{"compound": "orthorhombic Mo2WReSe8", "space_group": "Imm2", "method": "GFN1-xTB (tight binding)", "remark": "doubtful: it relaxed to a cell whose proportions differ from the given one's by over 8%", "mean atomic volume [Å^3/atom]": 19}
{"compound": "hexagonal CaSrNI", "space_group": "P-6m2", "method": "HSE06", "mean atomic volume [Å^3/atom]": 25}
{"compound": "orthorhombic Al3Cu3Ni3NbTi2", "space_group": "Imm2", "system": "at 10 GPa", "method": "PET-MAD-S 1.6 (machine-learned potential)", "mean atomic volume [Å^3/atom]": 12}
{"compound": "cubic AgFr2Cl6", "space_group": "Fm-3m", "system": "at 1.5 GPa", "method": "PET-MAD-S 1.6 (machine-learned potential)", "mean atomic volume [Å^3/atom]": 29}
{"compound": "tetragonal Ru2NiGe2", "space_group": "P4/mbm", "system": "at 5 GPa", "method": "PET-OMat-S (machine-learned potential)", "mean atomic volume [Å^3/atom]": 14}
{"compound": "B7As3Sb4", "space_group": "R3", "system": "-1.2% biaxial strain in the (0001) plane", "method": "r²SCAN", "mean atomic volume [Å^3/atom]": 16}
{"compound": "monoclinic NiMg2SrF8", "space_group": "P2/m", "method": "PBEsol", "mean atomic volume [Å^3/atom]": 13}
{"compound": "orthorhombic AuNaSe", "space_group": "Cmcm", "method": "PBEsol", "remark": "doubtful: it relaxed to a cell whose proportions differ from the given one's by over 8%", "mean atomic volume [Å^3/atom]": 24}
{"compound": "monoclinic Fe2Te", "space_group": "C2/m", "method": "PET-OMat-S (machine-learned potential)", "mean atomic volume [Å^3/atom]": 17}
{"compound": "In3Ga4P4As3", "space_group": "R3m", "method": "SevenNet-l3i5 (machine-learned potential)", "mean atomic volume [Å^3/atom]": 24}
{"compound": "trigonal Ga3Ca3Si2SbO14", "space_group": "P321", "system": "-1.5% biaxial strain parallel to (0001)", "method": "HSE06", "mean atomic volume [Å^3/atom]": 12}
{"compound": "FePd3B4", "space_group": "Pmm2", "method": "LDA", "mean atomic volume [Å^3/atom]": 9}
{"compound": "rhombohedral Ti2Hf3C2N3", "space_group": "R3m", "method": "MACE-MPA-0 (machine-learned potential)", "mean atomic volume [Å^3/atom]": 11}
{"compound": "Au2Ag2Ga", "space_group": "Cmcm", "method": "SevenNet-l3i5 (machine-learned potential)", "mean atomic volume [Å^3/atom]": 19}
{"compound": "triclinic HgCdMg4Se6", "space_group": "P1", "method": "PBEsol", "mean atomic volume [Å^3/atom]": 27}
{"compound": "Zr8Zn4InGa3", "space_group": "Immm", "system": "-3% biaxial strain in the (010) plane", "method": "PET-OMAD-S (machine-learned potential)", "mean atomic volume [Å^3/atom]": 18}